compound, space group, system, observed, method, remark, result
Ga3Co4Ge, "P4/mmm, tetragonal", -, -, hybrid DFT (HSE06), -, density of electronic states g(E) within roughly 0.2 eV on either side of the Fermi level 0.317 states/eV per atom; near-EF spin polarization -16.72 %; largest local magnetic moment (spin contribution) 1.075 μ_B
Rb2TeCl2Br4, "I4/m, tetragonal", -, -, DFT (r2SCAN), -, "calculated direct gap Eg,dir 2.568 eV"
Tl2SrSnTe4, I-42m, -, -, PET-MAD-S 1.6 (machine-learned potential), without LO-TO splitting, ω_max(Γ) 176 cm-1
Cu2NiRh, "Pmm2, orthorhombic", -, -, hybrid DFT (HSE06), -, density of electronic states g(E) within roughly 0.2 eV on either side of the Fermi level 0.347 states/eV per atom; near-EF spin polarization -27.13 %; largest local magnetic moment (spin contribution) 1.080 μ_B
CaAg5, F-43m, -, -, DFT-PBEsol, -, average volume per atom 19.2 Å³ per atom
cesium hexachloroplatinate(IV), "Fm-3m, cubic", -, -, DFT-PBEsol, -, VRH Poisson's ratio 0.258; longitudinal wave velocity of the polycrystalline aggregate 2.214 km s⁻¹; transverse wave speed cT in a polycrystalline solid 1.265 km s⁻¹; θD from the mean sound velocity 135.4 K
BaMgAu, P4/nmm, -, -, DFT-PBEsol, -, density of electronic states g(E) within roughly 0.2 eV on either side of the Fermi level 0.728 states/eV per atom; modulus of rigidity (Hill average) 10.82 GPa; Hill-averaged Young's modulus 28.46 GPa; elastic tensor component C11 53.00 GPa; elastic tensor component C12 25.89 GPa; elastic tensor component C13 22.06 GPa
LaCu4In2, I4/mmm, -, -, r2SCAN+SOC, -, heat of formation -0.21 eV per atom
Bi3Sb3WO12, R3, -, -, r2SCAN+D3(BJ), -, average volume per atom 15.4 Å³ per atom
Al5NiCo, "Cm, monoclinic", -, -, hybrid DFT (HSE06), -, calculated bandgap energy 0.00 eV
dimolybdenum nitride, "P-31m, trigonal", keeping the Ta2N lattice, "unstrained Mo2N (phase not stated): band gap 0 eV (a metal, no gap)", hybrid DFT (HSE06), -, calculated bandgap energy 0.00 eV
GaCu3Ca2, "Cm, monoclinic", -, -, hybrid DFT (HSE06), -, density of electronic states g(E) within roughly 0.2 eV on either side of the Fermi level 0.430 states/eV per atom